Simulation summary

amorphous In-Ga oxide (In:Ga = 1:5), In atom (neighbours O at 2.09, 2.13, 2.16 and 2.20 Å; nearest metal Ga at 3.25 Å; 1.96 Å from the defect) with the most spin in its sphere at an O vacancy (charge +1; the missing O was bonded to 1 In and 2 Ga; nearest metals Ga at 1.8 Å, In at 2.0 Å, Ga at 2.5 Å, Ga at 3.4 Å and Ga at 3.5 Å) | HSE06 on r2SCAN geometries (remark: a learned potential made the glass) | Ns↑ − Ns↓ in the atom's PAW sphere 0.145 electrons | p-electron spin moment of the atom within its PAW sphere 0.063 electrons | d-orbital spin population in the atom's PAW sphere 0.012 electrons
gaseous SF3, name: sulfur trifluoride | B2GP-PLYP-D3(BJ)//ωB97X-D3(BJ) (remark: not checked against measurements) | ionisation energy (vertical) 11.22 eV | electron affinity (vertical) 2.09 eV | vertical electron detachment energy of the anion 3.40 eV
Cu [Fm-3m], B-B pair (interstitial B), 108-site supercell, 4.29 Å apart, sharing no host neighbours, each B beside 6 Cu | PBEsol on rescaled r2SCAN geometries (remark: not checked against measurements; the lone B has another site of nearly the same energy; the interaction reaches far, so further shells and periodic images may matter; may not be converged with the k-mesh) | binding energy (positive for attraction) 0.084 eV
gaseous WOI, name: iodooxotungsten | r2SCAN-D4//ωB97X-D3(BJ) (remark: not checked against measurements; a ground state's spin is unsure; probably a little low, as the bonds to iodine come out too short) | vertical electron detachment energy of the anion 1.62 eV
amorphous multicomponent oxide with In, Ga and Zn cations in a mole ratio of 1:4:1, Ga atom (bonded to 4 O; 3.60 Å from the defect) at an O vacancy (charge 0; the missing O was bonded to 3 Ga; nearest metals Ga at 1.4 Å, Ga at 1.6 Å, Ga at 2.1 Å, Ga at 2.8 Å and Ga at 3.4 Å) | DFT (r2SCAN) (remark: not checked against measurements; a learned potential made the glass; with the core hole its sign may differ) | initial-state gallium 1s core-electron binding energy minus its mean value in the film without defects 0.47 eV | initial-state Ga 1s core-level binding energy shift relative to the same atom in the defect-free structure -0.04 eV
wurtzite AlN with Ta replacing Al at the 180° domain wall on (11-20), the armchair inversion boundary, charge +2, one defect per 107 Å² of wall, wall moving held flat | r2SCAN on r2SCAN+rVV10 geometries (remark: not checked against measurements; uncorrected for its images' field, which can attract the wall) | activation energy of the single wall step that crosses the defect, taken in the easier direction 1.656 eV | energy barrier for the domain wall to step through the defect in the harder direction 1.656 eV | overall migration barrier of the domain wall past the defect in the easier direction 2.074 eV | largest overall uphill energy for the domain wall to get past the defect, harder of the two directions 2.074 eV
pentatitanium trisilicide [P6_3/mcm, hexagonal], hop of a host Ti atom into an adjacent Ti vacancy, 3.16 Å jump with fractional vector 0, 0.25, 0.5, from the 6g Ti site to an equivalent one | r2SCAN + a wind-force scattering model (remark: this method missed its lab check; may be far off, as the crystal has few carriers; rough, as the atom's moment jumps along the path; not relaxed in its magnetic state; its sign is often wrong in transition metals) | wind effective valence times resistivity, K, with the current parallel to the atomic jump (negative sign for a wind force along the electron flow) 185 μΩ-cm | electromigration wind coefficient K, ρ × Z*_wind, with j ∥ c (negative = force in the direction of electron flow) 128 μΩ-cm | electromigration wind-force coefficient K, Z*_wind·ρ, current ⊥ c (negative when the force is along the electron flow) 293 μΩ-cm
bare Co(0001), etch step CCl4(g) → CCl3 (on 2 Co) + Cl (on 3 Co), where the CCl3 is held only through its Cl, with no bond from its C to the surface (CCl4 breaking its C-Cl bond), 0.84 nm² cell | r2SCAN+rVV10 | ZPE correction to the adsorption energy before reaction -0.02 eV
cyclo[SiSiSi] adsorbed on Ru(0001) | rev-vdW-DF2 (remark: an adsorbate's atoms are at most weakly bonded to each other) | shortest Si–Ru bond length between adsorbate and surface 2.43 angstrom | d_Si–Si of the adsorbed species 2.67 angstrom
EtOH adsorbed on bare C54-TiSi2(001), coverage 0.64 per nm², intact | r2SCAN+rVV10 (remark: the thin slab distorts; the surface is metastable, as it has a lower form) | total Bader charge summed over the adsorbate atoms, net of nuclear charge -0.01 e | work function change upon adsorption -0.60 eV
bixbyite indium oxide, O-site F, charge +1, no free-carrier scattering, 1e20 defects/cm³ | PBEsol (partly with r2SCAN force constants) + T-matrix and Boltzmann transport (remark: the same calculation in r2SCAN missed its lab check on dopants that give free carriers; the defect's scattering is probably a little low; the change in the bonds probably reaches beyond the atoms calculated) | LTC at 300 K with the defect modelled solely by changes in interatomic force constants 12.4 W m-1 K-1
decomposition RhF6* → RhF5* + F* over MnP-structured RhSi (011), Si termination, axes b < a < c | optB88-vdW//rev-vdW-DF2 (remark: this method puts whole depositions too far uphill) | reaction energy at infinite separation of the adsorbed species -2.75 eV
gaseous Re(OH)4, name: tetrahydroxorhenium | PBE0-D3(BJ)//ωB97X-D3(BJ) (remark: not checked against measurements) | ionisation energy (vertical) 8.49 eV | first adiabatic ionization energy 6.99 eV | electron affinity (vertical) 1.04 eV
polar o-ZrO2 with 3.12% of the cations replaced by Ba and 1.56% of the O sites left vacant as compensation, clamped to the polar phase's (111) plane at +1% biaxial strain, in its own lowest orientation, one quasi-random Zr31BaO63 cell | DFT (r2SCAN) (remark: not checked against measurements) | energy relative to the polar o-phase (Pca2_1) film 0.0 meV per formula unit
diamond cubic silicon, Sb on a lattice site neighboring Se on a lattice site, net spin 0 μB at charge +1 and 1 μB at charge 0 | DFT (r2SCAN) (remark: it has rearranged away from the named sites; depends on the cell's size; such values missed their lab check) | FWHM at 0 K of the luminescence from hole capture by a centre of charge 0 0.07 eV
adsorbed MoI2 on Mo(110) with preadsorbed N at 10.7 atoms/nm², 1.12 nm² cell | r2SCAN+rVV10//rev-vdW-DF2 (remark: the same calculation in rev-vdW-DF2 missed its lab check on clean surfaces; the surface itself rearranges; a bond is so stretched that an adsorbate may be little more than its pieces; an adsorbed state may be short-lived; the layer has a lower arrangement that the search missed) | adsorption energy relative to that on the clean surface (positive = destabilized) 0.88 eV
SiO2(101) (α-cristobalite, 4.9 Si-H/nm²), reaction Si-H* + aniline → Si-NHPh* + H2, 1.63 nm² cell | r2SCAN+rVV10 (remark: not checked against measurements) | energy of the adsorbed products relative to the separated reactants -0.80 eV | energy of the separated products relative to the separated reactants -0.75 eV | desorption energy of the gaseous by-product 0.05 eV
alpha-alumina [R-3c, rhombohedral], Al-site Sb, charge -2 | DFT (r2SCAN) (remark: such values missed their lab check, which had only other elements) | initial-state ΔBE(Al 2p) vs. defect-free crystal (single atom at r = 2.7 Å from defect center) -0.45 eV | aluminum 2p initial-state chemical shift in binding energy, referenced to the perfect lattice and averaged over the 3 atoms in the lower-valued of 2 distinct sets lying 3.0 Å from the centre of the defect -0.71 eV | aluminum 2p initial-state chemical shift in binding energy, referenced to the perfect lattice and averaged over the 2 atoms in the higher-valued of 2 distinct sets lying 3.0 Å from the centre of the defect -0.58 eV | initial-state ΔBE(Al 2p) vs. defect-free crystal (single atom at r = 3.2 Å from defect center) -1.18 eV
a-InGaZnO4 at a low density of 4.75 g/cm³, Ga atom (bonded to 4 O; 2.51 Å from the defect) at interstitial H (charge +1; as a hydroxyl; nearest metals Ga at 2.5 Å, Ga at 2.5 Å, Zn at 2.6 Å, In at 2.9 Å and In at 3.2 Å) | LAK on r2SCAN geometries (remark: such values missed their lab check; a learned potential made the glass; the structure isn't a minimum in HSE06) | ⁷¹Ga QCC (C_Q) 16.3 MHz
wurtzite GaN doped with 16.7% In on the cation sites, (0001) film at -2% biaxial strain, one quasi-random Ga40In8N48 cell | DFT (r2SCAN) (remark: not checked against measurements) | static dielectric constant in the c-plane, strain-clamped 9.63 | static dielectric constant parallel to c at constant strain, ε∥^S 11.03
3C-silicon carbide [F-43m, cubic], Si-site Ba, charge +2, 4 unpaired electrons, no free-carrier scattering, 1e20 defects/cm³ | HSE06 (partly with r2SCAN force constants) + T-matrix and Boltzmann transport (remark: the same calculation in r2SCAN missed its lab check on dopants that give free carriers; the defect's scattering is probably a little low; leaves out scattering by the defect's spin or reorientation; may not be converged in the phonon mesh) | LTC at 300 K with the defect modelled solely by changes in interatomic force constants 222 W m-1 K-1
clean β-Ga2O3(010) surface, reaction Ga(tfac)3* + 3 H* (on O) → Ga vacancy holding 3 H + Ga(tfac)3(g) (tfac = trifluoroacetylacetonate) at a top Ga atom (originally bonded to 3 O), 1.37 nm² cell | ωB97M-V//r2SCAN+rVV10 (remark: not checked against measurements; a state may be metastable; crowded by its periodic images; the surface is metastable, as it has a lower form) | etch product desorption energy 4.37 eV
Si4O5N2 on Si(001), Si dangling bond (backed by three Si, a centre of the Pb family) with P in place of the Si near the interface, 0.9 Å into the Si from interface 1 | hybrid DFT (HSE06) (remark: one site in one model; not checked against measurements) | passivation reaction energy (negative if exothermic) exchanging atoms with black P and Si (Fermi level at mid-gap of Si) -1.41 eV
gaseous MoCl3Br⁺, doublet, cation of: bromotrichloromolybdenum | ωB97X-D3(BJ) | E_ZPE 0.144 eV | largest harmonic wavenumber 526 cm-1